First-principles data

Compound, Symmetry, Method, Worst-axis resistivity scaling figure of merit ρ0 × λ [×10⁻¹⁶ Ω m²]
CaRhGe3, I4mm, DFT (r2SCAN), 21.9